compound	system	functional	proportion of the band due to the named motion [%]
hydroxylated α-cristobalite SiO$_{2}$(101) (single silanols, 4.9 OH/nm²)	band of the rock of CH3 bonded to Si (mixed with the antisymmetric Si-C stretch of CH3 bonded to Si; the 3rd highest in wavenumber of 3 such; one mode per cell) at the reacting site before the step O-SiMe3* + WF6 → O-WF5* + SiMe3F (earlier: SiMe3(NMe2) binds at O-H and loses NMe2 as HNMe2), 1.6 nm² cell	r²SCAN+rVV10	46